| formula | space group | system | functional | computed VBM–CBM gap [eV] |
|---|---|---|---|---|
| In5GaS8 | I-4 | at p = 6 GPa | HSE06 | 0.00 |
| LiGeP2 | I-42d | - | HSE06 | 0.00 |